First-principles data

r2SCAN+rVV10//rev-vdW-DF2 gives cyclo[CH(SiH2)CHCHCHCH]/δ-Ni2Si(100), Ni-terminated (axes b < a < c) (remark: the same calculation in rev-vdW-DF2 missed its lab check) a formation energy (against SiH4(g), CH4(g) and H2(g)) of 3.42 eV. r2SCAN meta-GGA gives F_O in low-density a-InGaZnO4 (5.24 g/cm³) (site: O, original coordination: 2 Ga (1.81, 1.86 Å) + 1 Zn (2.00 Å), Fermi level: CBM, reference states: ½F2 and ½O2) (remark: a learned potential made the glass; not checked against measurements; one site in one model) a formation energy (charge +1) of -1.22 eV and a formation energy (charge -1) of 0.43 eV.